RbNaO [P4/nmm, tetragonal] by DFT (r2SCAN) => bulk modulus B 40 GPa